{"formula": "Na3TlLa3YSe8", "sg": "R-3m", "xc": "r²SCAN+rVV10", "binding energy of a hydrogen-like acceptor [meV]": 35.9, "orbital radius of a hydrogen-like acceptor [Å]": 13.6, "binding energy of a hydrogen-like donor [meV]": 54.8, "orbital radius of a hydrogen-like donor [Å]": 9.2, "static permittivity that screens a point charge": 14.8}
{"formula": "orthorhombic CsRbSn2I6", "sg": "Pmn21", "xc": "r²SCAN+rVV10", "binding energy of a hydrogen-like acceptor [meV]": 0.8, "orbital radius of a hydrogen-like acceptor [Å]": 157.7, "static permittivity that screens a point charge": 61.8}